DFT results

r2SCAN+rVV10 gives Cu<sub>4</sub>La<sub>3</sub>O<sub>2</sub>P<sub>4</sub> (No. 139) a spin polarization of the current (negative for minority spin) of 0.0 %, an rms Fermi velocity of 4.11 10⁵ m/s, a lowest Drude plasma frequency in any crystal direction of 1.03 eV, a ρλ product of 32.9 10⁻¹⁶ Ω m², a resistivity–mean free path product along the most favorable axis of 24.1 10⁻¹⁶ Ω m² and a ρ<sub>0λ</sub> along the worst transport axis of 123.9 10⁻¹⁶ Ω m².
HSE gives Cs<sub>3</sub>F<sub>7</sub>Pb<sub>2</sub> (No. 62) a theoretical direct band gap of 5.04 eV.
r²SCAN gives B<sub>4</sub>Mo<sub>2</sub>V (No. 71) a volume per atom of 9.2 Å3/atom.
HSE06+D3 gives CdCl<sub>4</sub>Hg<sub>2</sub> (No. 12) a volume per atom of 26.4 Å3/atom.